Calculations on the etch step (*O)3Si(OSi(CH3)3) + HCl(g) → (*O)3SiCl + Si(CH3)3(OH)(g) (HCl replacing OSi(CH3)3) on amorphous SiO2 carrying 2.1 O-bound trimethylsilyl groups and 2.1 OH on each square nanometer (four-coordinate Si site, Si-O = 1.59/1.61/1.65/1.65 Å in the initial state, 1.59 Å bond dissociates, 1.45 nm² periodic cell) with r2SCAN+rVV10 (remark: this method missed its lab check on barriers; a higher saddle may lie on the way; one patch of a glass that a learned potential made; one site of one small amorphous model; the saddle covers only a later part of the step) yield a ΔE‡ relative to the adsorbed reactants of 1.36 eV and a transition state energy ETS referenced to the free reactants of 0.96 eV.